DFT results

With HSE06, we obtain for the point defect Zn_Al in wurtzite aluminum nitride (#186) (charge +1, spin 1, about Cs symmetry, nucleus: N with 3 Al at 1.91 Å and 1 Zn at 2.15 Å, with the most spin, mean of 2 alike) a ¹⁴N principal hyperfine coupling constant (smallest in magnitude) of -5.34 MHz, a ¹⁴N A-tensor eigenvalue of intermediate magnitude of -6.48 MHz, a ¹⁴N HFC tensor principal value of greatest magnitude of 33.9 MHz and a core-polarization correction to the ¹⁴N Fermi-contact hyperfine coupling of -13.8 MHz.